Simulation summary

compound	space group	system	functional	remark	result
Nb4CuSi	P4/mcc	Pt substituting for Cu, 1 in 4	r²SCAN+SOC	-	N(E) within ~0.4 eV of E_F 0.813 states/eV per atom
TaS2	R-3m	Sc substituting for Ta, 8.33% Sc	HSEsol	doubtful: the cells may differ in a second way, such as a distortion that only some of them made, so their differences needn't come from the stated change	N(E) within ~0.4 eV of E_F 0.224 states/eV per atom
Ba2Mg6Ge3	P31m	Ga substituting for Ge, 1 in 9	DFT-PBEsol	-	N(E) within ~0.4 eV of E_F 0.406 states/eV per atom
B2Nb3	P4/mbm	selenium atom occupying a boron lattice site, 1 of 12 replaced	hybrid DFT (HSE06)	-	N(E) within ~0.4 eV of E_F 0.239 states/eV per atom
Ir3O8Ru	R-3	-	r²SCAN+SOC	-	N(E) within ~0.4 eV of E_F 0.584 states/eV per atom
WZn3Zr4	P4/mmm	nickel atom occupying a zinc lattice site (next to 1 W, 5 Zn and 8 Zr), 1 of 12 replaced	DFT-PBEsol	-	N(E) within ~0.4 eV of E_F 0.750 states/eV per atom
CuGeNi6	P-6m2	neutral nickel vacancy (site 1 of 2), supercell of 24 atoms	DFT (r2SCAN)	-	N(E) within ~0.4 eV of E_F 0.959 states/eV per atom; degree of spin polarisation around E_F -50.51 %; total magnetic moment per cell 6.597 μ_B; maximum site-projected spin moment 0.455 μ_B
BaCuPdSb2	P4/nmm	-	DFT (r2SCAN)	-	N(E) within ~0.4 eV of E_F 0.383 states/eV per atom
NPuTe	P4/nmm	-	r²SCAN+D3(BJ)	-	N(E) within ~0.4 eV of E_F 0.743 states/eV per atom; degree of spin polarisation around E_F 46.03 %; maximum site-projected spin moment 3.541 μ_B
TaW7	P4/mmm	lead atom occupying a tantalum lattice site, 1 of 4 replaced	SOGGA	-	N(E) within ~0.4 eV of E_F 0.419 states/eV per atom
Al2Co4NbTi	P-4m2	neutral niobium vacancy, supercell of 32 atoms	hybrid DFT (HSE06)	-	N(E) within ~0.4 eV of E_F 0.531 states/eV per atom
Hf5N6Ti	P2/m	neutral titanium antisite on the hafnium site (site 3 of 3), supercell of 24 atoms	rev-vdW-DF2	-	N(E) within ~0.4 eV of E_F 0.349 states/eV per atom